Calculated properties

| Formula | Space group | System | Theory | Remark | Result |
|---|---|---|---|---|---|
| Na2CsNbO4 | I-42m | on the lattice of Na2TlNbO4 | DFT-r2SCAN | - | wavenumber of the lowest-lying optical phonon at the Brillouin zone centre (negative if imaginary) 90.82 1/cm; mean high-frequency relative permittivity 2.956; long-wavelength index of refraction (isotropic average) 1.719; extraordinary minus ordinary refractive index 0.023 |
| Hf2O | P-3m1 | - | DFT-r2SCAN | - | density of states within about 0.2 eV of the Fermi energy 0.214 states/eV per atom; mean Fermi speed 7.117 10⁵ m/s; G_VRH 114.7 GPa; Young's modulus (Voigt–Reuss–Hill average) 287.1 GPa; second-order elastic constant C11 346.3 GPa; second-order elastic constant C12 111.2 GPa |
| K2Se | Fdd2 | - | DFT-PBEsol | - | calculated band gap 1.94 eV |
| InBSb2 | P-4m2 | +2% uniaxial strain along [100], other dimensions held | PET-OMat-S (machine-learned potential) | - | wavenumber of the lowest-lying optical phonon at the Brillouin zone centre (negative if imaginary) 30.16 1/cm |
| Mg4NiRh3 | R-3m | - | BEEF-vdW | - | formation energy from the elements -0.43 eV atom⁻¹ |
| Al2InN4Sc | I-4 | - | DFT-r2SCAN | doubtful | hole conductivity effective mass (directional harmonic mean) 1.580 m0 |
| O2Rb2Zn | I4/mmm | - | PET-OMat-S (machine-learned potential) | without LO-TO splitting | highest-frequency Γ mode without LO–TO splitting 726 1/cm |
| Ga3AlPSb3 | Amm2 | - | PET-OMat-S (machine-learned potential) | without LO-TO splitting | highest-frequency Γ mode without LO–TO splitting 336 1/cm |